{"formula": "amorphous oxide of Ga and Zn in the atomic ratio 1:5", "case": "Zn atom (with a share of the trapped electrons; neighbours O at 1.94, 2.02 and 2.06 Å; nearest metal Zn at 2.38 Å; 2.4 Å from the defect) at interstitial H (charge -1; as a hydroxyl; nearest metals Zn at 2.3 Å, Zn at 2.3 Å, Zn at 2.4 Å, Zn at 2.4 Å and Zn at 2.5 Å)", "xc": "HSE06 on r2SCAN geometries", "remark": "such values missed their lab check; a learned potential made the glass; it may ionize in a larger cell; metals trap two of the electrons, and in HSE06 such forms are almost never as stable as charge +1; includes a lasting rearrangement of the glass", "⁶⁷Zn C_Q [MHz]": -17.5, "EFG tensor asymmetry": 0.71}